DFT results

According to HSE06 ΔSCF, an O atom (bonded to 2 Si at 1.60 to 1.63 Å with an angle of 135°; 3.4 Å from the defect's centre; 1.6 Å into the amorphous SiO2 from the interface) at a Ge dangling bond (backed by two Si and one Ge) (charge 0; spin moment 1 μB; 0.5 Å into the Si0.5Ge0.5 from the interface) in a stack of SiO2/Si0.5Ge0.5(001) stack (unstrained substrate) (remark: atoms' shifts narrowly missed their lab check; one small model of the interface; the alloy is an ordered stand-in; the mean of any spin-split line) has an O 1s binding energy shift relative to the average inside the defect-free amorphous SiO2 of -0.82 eV.